{"formula": "orthorhombic BiCuS2SeSr", "sg": "Cmcm", "xc": "GGA-PBEsol", "formation enthalpy [eV atom⁻¹]": -0.9}
{"formula": "cubic Co3Se4V", "sg": "P-43m", "xc": "r²SCAN", "formation enthalpy [eV atom⁻¹]": -0.3}
{"formula": "BaLa2Co", "sg": "P-3m1", "xc": "MACE-MPA-0 (machine-learned potential)", "formation enthalpy [eV atom⁻¹]": -0.1}
{"formula": "orthorhombic MgScSnZr5", "sg": "Amm2", "xc": "HSE", "formation enthalpy [eV atom⁻¹]": -0.2}